DFT results

InS (space group P-6m2), sheet, 2 layers / PBE0@PBE / ionization potential (IP) 6.9 eV
monoclinic Hf3ZrS4Se4 (space group Pm), two-dimensional structure, 1 layer thick / DFT (PBE) / ionization potential (IP) 5.8 eV
marcasite-type FeP2 (space group Pnnm), (010) surface, 16.9 Å film / DFT (PBE) (remark: doubtful) / ionization potential (IP) 5.2 eV
zincblende beryllium telluride, (110) face, film 17.8 angstroms in thickness / revPBE / ionization potential (IP) 5.2 eV
monoclinic ordered SnS0.5Se1.5 (space group Pm), two-dimensional structure, layer count 3 / PBE+D3(BJ) (remark: doubtful) / ionization potential (IP) 6.1 eV
ordered GaTe0.5Se0.5, two-dimensional structure / HSE06@PBE (remark: doubtful) / ionization potential (IP) 5.9 eV
orthorhombic Ga2AlN3 (space group Imm2), (010) face, film 19.1 angstroms in thickness / r2SCAN meta-GGA / ionization potential (IP) 6.1 eV
rhombohedral boron nitride, two-dimensional structure, layer count 2 / HSE06@PBE (remark: doubtful) / ionization potential (IP) 6.6 eV